Crystal; System; Method; Remark; Specific resistance added to the clean boundary's [fΩ m²]; Specific resistance [fΩ m²]; Mean electron reflection probability [%]; Landauer conductance per area [×10¹⁵ S/m²]
Al solute at a symmetric Σ11 (113)/[1-10] tilt boundary in BCC Mo; on Mo sites, solute coverage 1.01 atoms/nm²; r2SCAN + Landauer transport; "this method missed its lab check on pure metals' clean boundaries; may not be converged"; 0.029; 0.887; 52.0; 0.5857
Ti solute at the Σ13(320)[001] symmetric tilt grain boundary of fcc Cu; on Cu sites, solute coverage 4.34 atoms/nm²; LAK + Landauer transport; "the same calculation in r2SCAN missed its lab check on pure metals' clean boundaries; may not be converged"; 0.55; 0.670; 43.8; 0.6535
Si at the (11-23)[1-100] symmetric tilt grain boundary in hcp Ru; on Ru sites, solute coverage 1.21 atoms/nm²; PBEsol + Landauer transport; "the same calculation in r2SCAN missed its lab check on pure metals' clean boundaries; may not be converged"; 0.022; 0.670; 53.7; 0.8011